We ran ωB97M-V//ωB97X-D3(BJ) on the gas-phase dissociation NiCpF → NiF + Cp (remark: not checked against measurements) and found that its bond dissociation energy at 0 K is 3.56 eV. When the polar dissociation of an isolated CuCl(NH2) molecule to CuCl⁺ and NH2⁻ by electron impact is calculated with PBE0-D3(BJ)//ωB97X-D3(BJ) (remark: not checked against measurements; the double hybrid and the other functionals disagree), the reaction threshold energy from thermochemistry at 0 K is 11.83 eV. When the gas-phase ion-pair dissociation e⁻ + ReO2H → Re(O)H⁺ + O⁻ + e⁻ is calculated with CCSD(T)//ωB97X-D3(BJ) (remark: not checked against measurements; a ground state's spin is unsure), the reaction threshold energy from thermochemistry at 0 K is 13.86 eV. We ran rev-vdW-DF2//r2SCAN+rVV10 on the reaction O-H* + RuO4 → O-RuO3(OH)* on hydroxylated m-ZrO2(-111) with 4.5 bridging OH/nm² (1.33 nm² supercell) (remark: r2SCAN+rVV10 missed its lab check on barriers; includes a rearrangement of the surface) and found that its activation barrier from the adsorbed state is 0.95 eV. When the gas-phase dissociative electron attachment e⁻ + AlBr3(PMe3) → AlBr2(PMe3)⁻ + Br is calculated with r2SCAN-D4//ωB97X-D3(BJ) (remark: not checked against measurements), the reaction threshold energy from thermochemistry at 0 K is 3.13 eV. We ran rev-vdW-DF2 on the reaction SiClI* → SiCl* + I* on Si-terminated MnP-type RhSi(011) (axes b < a < c) (remark: this method missed its lab check) and found that its activation energy from the adsorbed reactant is 0.36 eV. When an In atom (neighbours O at 2.04, 2.07, 2.11, 2.15 and 2.34 Å; nearest metal Ga at 3.25 Å; 5.06 Å from the defect) at an O vacancy (charge +1; the missing O was bonded to 1 In and 2 Zn; nearest metals In at 2.0 Å, Zn at 2.0 Å, Zn at 2.5 Å, In at 3.4 Å and In at 3.4 Å) in amorphous 1:3:2 indium-gallium-zinc oxide is calculated with HSE06 on r2SCAN geometries (remark: not checked against measurements; a learned potential made the glass; this method's Ga and In couplings were 30 to 70% too small in two measured radicals; the isotropic part lacks core polarization; this form is never the stable one in HSE06), the ¹¹⁵In isotropic hyperfine coupling constant is 37.7 MHz, the smallest-magnitude principal value of the ¹¹⁵In hyperfine tensor is 37.1 MHz, the ¹¹⁵In hyperfine coupling tensor principal component (intermediate in magnitude) is 37.4 MHz and the ¹¹⁵In hyperfine interaction along the principal axis of strongest coupling is 38.6 MHz. When gaseous Ni(CO)2(PMe3) (name: dicarbonyl(trimethylphosphine)nickel) is calculated with binary-encounter-Bethe (BEB) theory on Hartree-Fock orbitals with an ωB97M-V threshold (remark: not checked against measurements; its ionization threshold is unsure; Hartree-Fock's electronic state may differ from DFT's), the total electron ionization cross section at 8 eV is 0.0993 Å², the total electron ionization cross section at 10 eV is 0.337 Å², the total electron ionization cross section at 12 eV is 0.732 Å², the total electron ionization cross section at 15 eV is 1.74 Å², the total electron ionization cross section at 20 eV is 5.10 Å² and the total electron ionization cross section at 30 eV is 11.3 Å². We ran r2SCAN+rVV10 on a Cl atom (in C2H5Cl2HfO2; bonded to Hf; one of 2 alike) of the adsorbed product of the step O-HfCl3* + glycol → O-HfCl2(OCH2CH2OH)* + HCl (earlier: HfCl4 binds at O-H and loses Cl as HCl) on silanol-terminated SiO2 (α-cristobalite, (101) face) with 4.9 single ≡Si–OH sites per nm² (adsorbate coverage of 0.61 per nm²) (remark: the product may have lower forms) and found that its Cl-Hf bond distance is 2.36 Å and its height h above the top non-H atom of the adsorbate-free slab is 3.0 Å. When the gas-phase reaction BiMe2(OMe) → BiMe2 + OMe is calculated with a collision-limit estimate on r2SCAN-D4//PBE0-D3(BJ) (remark: not checked against measurements), the log10 of the upper-bound first-order rate constant (s⁻¹) in the high-pressure limit at 200 °C is -7.2, the log10 of the upper-bound first-order rate constant (s⁻¹) in the high-pressure limit at 300 °C is -2.7 and the log10 of the upper-bound first-order rate constant (s⁻¹) in the high-pressure limit at 400 °C is 0.4. We ran HSE06 on layer-ordered wurtzite AlN with La on 25% of cation sites, all in every second (0001) cation layer (supercell of Al36La12N48, σij = 0 for all components) and found that its ε⊥^S (static, E ⊥ c) is 12.99 and its static k value along c at fixed strain is 12.33. When the gas-phase reaction HfBr4 → HfBr3 + Br is calculated with PBE0-D3(BJ) (remark: not checked against measurements), the bond dissociation enthalpy at 298 K is 430.9 kJ/mol and the entropy of reaction at 298 K and 1 bar is 148 J/(mol K).